Computed values

Formula & System & Method & Remark & Result \\
\hline
gas-phase ion-pair formation e⁻ + SbCl2(OtBu) → SbCl2⁻ + OtBu⁺ (rearranged) + e⁻ & - & r²SCAN-D4//ωB97X-D3(BJ) & not checked against measurements; a ground state's spin is unsure & thermochemical threshold at 0 K 7.14 eV \\
w-AlN & pair made of the N vacancy and S incorporated on the N sublattice, charge -1, spin 1/2, about C1 symmetry, nucleus: N with 4 Al at 1.84 to 1.93 Å, 4.37 Å from the atom with the most spin & r²SCAN on HSE06 geometries & in a test radical the isotropic part was over 25% off the all-electron value & a_iso(¹⁴N) 19.6 MHz; ¹⁴N anisotropic hyperfine constant b (A∥ = a + 2b) 1.65 MHz \\